{"compound": "Li2MgAl4Te8", "space_group": "C2", "method": "r²SCAN+rVV10", "net moment [μB per atom]": 0.00}
{"compound": "HfCaRb2O4", "space_group": "No. 13", "method": "r²SCAN+rVV10", "net moment [μB per atom]": 0.00}